Formula	Space group	Case	Method	Average DOS within approximately ±0.2 eV of the Fermi level [states/eV per atom]
LiPt₆Pd	P4/mmm, #123	-2% uniaxial strain along [001]	rSCAN	0.982